Simulation summary

1. alpha-Sr<sub>2</sub>VO<sub>4</sub> (space group No. 139): r2SCAN density of states within about 0.4 eV of the Fermi level 0.266 states/eV per atom, spin polarisation near the Fermi level 94.86 %, largest spin moment on one atom 0.858 μB
2. EuHgSnS<sub>4</sub> (space group No. 40), silver at the mercury position (AgHg), 1/4 substitution: PBEsol density of states within about 0.4 eV of the Fermi level 1.286 states/eV per atom, spin polarisation near the Fermi level 99.65 %, net spin moment of the cell 27 μB, largest spin moment on one atom 6.673 μB
3. gamma-TiAl, cobalt at the aluminum position (CoAl), 1/16 substitution: LDA density of states within about 0.4 eV of the Fermi level 0.938 states/eV per atom, net spin moment of the cell 0.002 μB, largest spin moment on one atom 0.001 μB
4. Ca4PdAg (space group P4/mmm), neutral Ag-on-Pd antisite, 24-atom cell: PBEsol density of states within about 0.4 eV of the Fermi level 0.647 states/eV per atom
5. Y<sub>3</sub>Au<sub>2</sub>Al<sub>7</sub> (space group No. 166), lithium at the gold position (LiAu), 16.7% Li-doped: r2SCAN density of states within about 0.4 eV of the Fermi level 0.341 states/eV per atom
6. Pt<sub>5</sub>Ge (space group No. 12): r2SCAN density of states within about 0.4 eV of the Fermi level 0.726 states/eV per atom
7. TiCrN (space group No. 129): r2SCAN-L density of states within about 0.4 eV of the Fermi level 0.546 states/eV per atom
8. GeSi8C (space group Imm2), neutral Si vacancy (site 2 of 8), 50-atom cell: GFN1-xTB (tight binding) density of states within about 0.4 eV of the Fermi level 0.139 states/eV per atom